{"formula": "hydroxyl-covered monoclinic HfO2(001) with a bridging OH density of 7.6 × 10¹⁴ cm⁻²", "case": "surface Hf atom (bonded to 6 O; 1.5 Å below the adsorbate-free surface's top heavy atom) beside the adsorbed product of the step O-H* + (O)2HfCl2* → (O)3HfCl* + HCl (earlier: HfCl4 binds at O-H and loses Cl as HCl, then the grafted group loses Cl as HCl to another O-H), 0.95 nm⁻² coverage", "xc": "r2SCAN ΔSCF on r2SCAN+rVV10 geometries", "remark": "its lab check passed, but had no case like this; the product may have lower forms; less sure for a transition metal in a compound", "binding energy offset of the hafnium 4f7/2 photoemission peak from the substrate's own peak [eV]": -0.24, "Hf 4f7/2 BE shift from the substrate line (initial-state part only) [eV]": -0.43, "screening component of the substrate-referenced hafnium 4f7/2 binding-energy shift [eV]": 0.19}